Zn2SeTe [No. 3] by GGA-PBEsol -> lowest zone-centre optic mode frequency (negative when imaginary) 43.66 cm^-1